Computed values

## tetragonal MoCo4Ga3 (I4/mmm, No. 139)
PET-OMat-S (machine-learned potential) results
formation energy: -0.2 eV per atom